Computed values

Compound & Space group & System & Functional & Remark & Result \\
\hline
aluminium nitride & - & Bᵢ migration, wurtzite, charge state -1, unpaired electrons: 2 & RPA+ on HSE06's orbitals & If the spin changes on the way, to 0 unpaired electrons, the barrier in r2SCAN could be as low as 0.70 eV; In HSE06 the form with 0 unpaired electrons is 0.08 eV lower, and its own barrier is 0.64 eV; The program warned of lost_moment; this method missed its lab check & activation energy for migration in the (0 0 1) plane 1.96 eV \\
cubic Cu₃Tb₃Sb₄(110) surface & I4̄3d, cubic & terminated by half a plane of Sb over TbCu, from the bulk band edges & hybrid DFT (HSE06) & 4f levels left out & CBM depth below vacuum 4.3 eV \\
cubic titanium(III) nitride & Fm3̄m, cubic & Ti-vacancy-assisted migration of Ti-site Cu, rock-salt & DFT (r2SCAN) & - & E_mig for 3D diffusion 2.92 eV; peak energy of the highest guest-atom jump 0.27 eV \\
thortveitite (scandium pyrosilicate) & C2/m, monoclinic & (110) surface, terminated by 2 O over Sc & DFT (r2SCAN) & - & surface energy 1.0 J m-2 \\
AsS & Pbcn & O on S's site, site 8d at 0.11 0.39 0.54, in the growth that favours it most & r²SCAN+rVV10 with HSE06 band edges & - & formation energy at the VBM for charge state 0 0.34 eV; formation energy at the VBM for charge state -2 3.12 eV \\
tetragonal AgYTe₂ & P4̄2₁m, tetragonal & Agᵢ & hybrid DFT (HSE06) & - & (+1/0) donor level above the valence band 1.43 eV; (+1/0) donor level below the conduction band 0.02 eV \\
rhombohedral ordered Mg₀.₅Cd₀.₅O(101̄7) surface & R3̄m, rhombohedral & terminated by half a plane of O over Cd, from the bulk band edges & DFT (r2SCAN) & - & ionization potential 5.6 eV \\
ScCu2Si2 & I4/mmm & (101) surface, ending in Cu over Si & DFT (r2SCAN) & - & E_vac − E_F 4.8 eV \\
tetragonal USbTe(100) surface & P4/nmm, tetragonal & terminated by USbTe over USbTe & r²SCAN+rVV10 & - & Δz of surface U (positive away from the slab center) -0.33 Å; Δz of surface Sb (positive away from the slab center) 0.05 Å; Δz of surface Te (positive away from the slab center) 0.13 Å \\
monoclinic CuLaS₂ & P2₁/c, monoclinic & self-trapped electron polaron & DFT (r2SCAN) & no self-trapped carrier was found & self-trapping energy 0.00 eV \\
monoclinic zirconium(IV) oxide & P2₁/c, monoclinic & Oᵢ–Cl_O & hybrid DFT (HSE06) & Cl_O–O_i(+3) has rearranged away from the named sites & net magnetic moment of the defect with charge +3 0 μ_B \\
hexagonal WC & P-6m2 & neutral C vacancy, C-rich & DFT (r2SCAN) & - & defect formation energy without geometry optimisation 2.75 eV; change in net magnetisation 0.0 μ_B \\
Zn2Sn2AsP3 & C2 & (110) surface, ending in half a plane of Zn over As, from the bulk band edges & hybrid DFT (HSE06) & - & CBM depth below vacuum 3.7 eV \\
monoclinic InZnGeAs₃ & Cm, monoclinic & O_As, Wyckoff position 2a (0.83, 0, 0.6) & r²SCAN+rVV10 with HSE06 band edges & - & (+1/0) donor level above the valence band 0.30 eV; (+1/0) donor level below the conduction band 0.00 eV \\
monoclinic ScTbRb₂Te₄ & P2/m, monoclinic & - & r²SCAN+rVV10 & - & ΔH_f -1.6 eV/atom \\
Sr2Ir3CuGa4 & P-4m2 & (112) surface, ending in IrGa over Sr2IrCuGa2 & DFT (r2SCAN) & - & surface energy 1.1 J m-2 \\
β-trisilicon tetranitride & - & Mgᵢ & r²SCAN with HSE06 band edges & further charges may be stable & (+2/+1) double donor level above the valence band 4.30 eV; (+2/+1) double donor level below the conduction band 1.47 eV; (+1/0) donor level above the valence band 4.96 eV; (+1/0) donor level below the conduction band 0.81 eV \\
Ca₀.₆₂₅Gd₀.₃₇₅TiO₃ & Pnma, orthorhombic & random substitutional alloy & r²SCAN+U & - & ΔH_f -3.5 eV/atom \\
low-temperature germanium disulphide & Fdd2, orthorhombic & Va_S⁰, 16b site (0.09, 0.27, 0.41), under S-rich conditions & r²SCAN+rVV10 & - & formation energy E_f 1.5 eV \\
Cd3ZnTe4 & I-42m & F on Te's site & r²SCAN+rVV10 with HSE06 band edges & - & zero-phonon line for electron capture in charge state 0 1.06 eV; lattice reorganization energy λ (e⁻ capture, initial q = 0) 0.98 eV; ⟨ħω⟩ (e⁻ capture, initial q = 0) 10 meV; HR factor S, lower limit (e⁻ capture, charge state 0) 96.7; classical barrier for nonradiative electron capture in the 0 charge state 0.00 eV \\
CsAgHfTe3 & P21/m & Ag vacancy & hybrid DFT (HSE06) & - & (0/-1) acceptor level above the valence band 0.03 eV; (0/-1) acceptor level below the conduction band 0.74 eV \\
tetragonal barium zirconium oxide(100) surface & I4/mcm, tetragonal & terminated by O over BaZrO & DFT (r2SCAN) & - & surface energy 1.4 J m-2 \\
monoclinic dibismuth tetroxide & C2/c, monoclinic & Va_O⁰, 8f site at (0.09, 0.08, 0.98), O-rich conditions & DFT (r2SCAN) & - & formation energy E_f 1.2 eV \\
alumotantite (aluminum orthotantalate) & - & Al vacancy hopping, ion charge: 3, path: the easiest & r²SCAN on a learned potential's paths & - & E_mig 1.79 eV \\